We ran r²SCAN+rVV10 on the (221) surface of SrPd3H (Pm-3m) and found that its specific surface energy is 1.08 J/m2. When the Mo<sub>2</sub>CuN<sub>3</sub>(10-12) surface (P-6m2) is calculated with r²SCAN+rVV10, the specific surface energy is 2.64 J/m2. When the (210) surface of LaLuMg2 (Fm-3m) is calculated with r2SCAN, the specific surface energy is 1.04 J/m2. We ran r²SCAN+rVV10 on the MoPa<sub>2</sub>(001) surface (I4/mcm) and found that its specific surface energy is 1.86 J/m2. We ran r2SCAN on the TlAcSi(103) surface (Imma) (remark: perhaps lowered by a distortion) and found that its specific surface energy is 0.53 J/m2. We ran r2SCAN on the AlPtSr(001) surface (Pnma) and found that its specific surface energy is 0.83 J/m2. When the (001) surface of BaTe2O7 (I4/mmm) is calculated with r²SCAN+rVV10, the specific surface energy is 0.08 J/m2. When the CsFeC<sub>3</sub>N<sub>3</sub>(311) surface (Fm-3m) (spin-restricted) is calculated with r²SCAN+rVV10 (remark: may be polar), the specific surface energy is 1.16 J/m2.